At the DFT-r2SCAN level, the (010) surface of Pd2B (space group Pnnm) (5.1 Å film) shows a surface energy of 1.8 J/m2. At the DFT-PBEsol level, Ga5HfMg2 (100) (space group I4/mmm) (10.0 Å thick film) shows a surface energy of 1.0 J/m2. According to SevenNet-l3i5 (machine-learned potential), Ti5C4O (001) (space group Immm) (15.2 Å thick film) has a surface energy of 3.2 J/m2. At the PET-OMat-S (machine-learned potential) level, Cu2ErSi2 (100) (space group I4/mmm) (3.9 Å thick film) shows a surface energy of 1.5 J/m2. At the HISS level, the (11-20) surface of Y2NiZnO6 (space group R-3) (5.4 Å film) (remark: doubtful: it includes the strain energy of another functional's geometry) shows a surface energy of 1.2 J/m2. According to DFT-HSE06, AuAgCs2Cl2Br4 (100) (space group I4/mmm) (7.5 Å thick film) has a surface energy of 0.1 J/m2. According to DFT-PBEsol, In8Ag (110) (space group I4/mmm) (13.9 Å thick film) has a surface energy of 0.4 J/m2. According to DFT-r2SCAN, Ru3Sc3Ge2Si (10-10) (space group P-62m) (6.0 Å thick film) has a surface energy of 2.1 J/m2. According to DFT-HSE06, ordered InP0.5Sb0.5 (010) (space group Cm) (4.4 Å thick film) has a surface energy of 0.4 J/m2. At the DFT-r2SCAN level, Ca2SrTe3 (001) (space group Immm) (6.8 Å thick film) shows a surface energy of 0.8 J/m2. According to PET-MAD-S 1.6 (machine-learned potential), the (100) surface of RuZn3 (space group I4/mmm) (7.4 Å film) has a surface energy of 1.7 J/m2. Experimentally, CdO (Fm-3m) has a mean surface energy of 0.5 J/m² (rough surface enthalpy from heat of dissolution of powder, heat of solution calorimetry). According to SevenNet-l3i5 (machine-learned potential), wurtzite CdO (11-20) (5.4 Å thick film) has a surface energy of 0.7 J/m2. At the DFT-r2SCAN level, InSrN (100) (space group P4/nmm) (3.8 Å thick film) shows a surface energy of 0.7 J/m2. At the DFT-r2SCAN level, the (101) surface of AcZnAsO (space group P4/nmm) (11.3 Å film) shows a surface energy of 0.8 J/m2. At the DFT-r2SCAN level, CoAsO4 (110) (space group Imma) (8.0 Å thick film) shows a surface energy of 1.1 J/m2. According to DFT-PBEsol, the (110) surface of Sr3MgIn2 (space group P4/mmm) (11.5 Å film) has a surface energy of 0.6 J/m2. At the DFT-PBEsol level, YAsO (100) (space group Imm2) (9.8 Å thick film) (remark: doubtful: the cell's symmetry or starting geometry may have kept it from a lower structure) shows a surface energy of 1.0 J/m2. At the DFT-HSE06 level, the (110) surface of MgHfPtPd (space group F-43m) (4.6 Å film) (remark: doubtful: it includes the strain energy of another functional's geometry) shows a surface energy of 1.4 J/m2. At the DFT-PBEsol level, the (100) surface of Rb2AgNbS4 (space group Fddd) (4.4 Å film) shows a surface energy of 1.0 J/m2. At the BLYP level, the (010) surface of BaLaAgS3 (space group P21/m) (6.4 Å film) (remark: doubtful: it includes the strain energy of another functional's geometry) shows a surface energy of 0.6 J/m2. At the PET-OMat-S (machine-learned potential) level, the (0001) surface of Ba3RhC3N3 (space group P63/m) (5.7 Å film) shows a surface energy of 0.3 J/m2. At the HSEsol level, NiPd2VGe2 (100) (space group P21/m) (12.4 Å thick film) (remark: doubtful: it includes the strain energy of another functional's geometry) shows a surface energy of 1.1 J/m2. At the BEEF-vdW level, Y3La2 (0001) (space group R-3m) (14.5 Å thick film) shows a surface energy of 1.1 J/m2. At the DFT-HSE06 level, the (10-10) surface of SnAs (space group P63/mmc) (6.9 Å film) (remark: doubtful: it includes the strain energy of another functional's geometry) shows a surface energy of 0.5 J/m2. At the DFT-PBEsol level, Nb2Zr3N5 (100) (space group C2/m) (4.6 Å thick film) shows a surface energy of 2.8 J/m2. According to DFT-r2SCAN, CuNi3Co6 (110) (space group Amm2) (7.6 Å thick film) has a surface energy of 2.6 J/m2. At the PBEsol+D3(BJ) level, BiPO4 (100) (space group Cmcm) (7.0 Å thick film) (remark: doubtful: it includes the strain energy of another functional's geometry) shows a surface energy of 0.7 J/m2. According to DFT (LDA), CoTi4 (100) (space group I4/m) (10.5 Å thick film) (remark: doubtful: it includes the strain energy of another functional's geometry) has a surface energy of 2.3 J/m2. According to DFT (LDA), NiFe2As (100) (space group I4/mmm) (7.0 Å thick film) (remark: doubtful: it includes the strain energy of another functional's geometry) has a surface energy of 2.2 J/m2. At the HSEsol level, AlAu2Ti5 (100) (space group I4/mmm) (6.0 Å thick film) (remark: doubtful: it includes the strain energy of another functional's geometry) shows a surface energy of 2.0 J/m2. At the r²SCAN+SOC level, the (11-20) surface of SrCa2Zn2Si2 (space group R-3m) (8.3 Å film) (remark: doubtful: it includes the strain energy of another functional's geometry) shows a surface energy of 1.0 J/m2. At the vdW-DF-cx level, the (11-20) surface of VTi3C3N (space group R3m) (7.5 Å film) (remark: doubtful: it includes the strain energy of another functional's geometry) shows a surface energy of 3.7 J/m2.